Compound, Symmetry, Functional, Result
skutterudite Co2Ge3S3, -, HSE, theoretical least direct gap 1.39 eV; theoretical band gap with spin-orbit coupling 1.19 eV
Li3Sr2Bi, R-3m, r2SCAN+rVV10, magnetic moment 0.00 μB per atom
RbAlTe2, I4/mcm, r²SCAN, density 4.38 g/cm³; energy above competing phases 18 meV/atom; cohesive energy 3.19 eV/atom
Hf5Zr15O37S, P1, r2SCANh, volume 12.3 Å³ per atom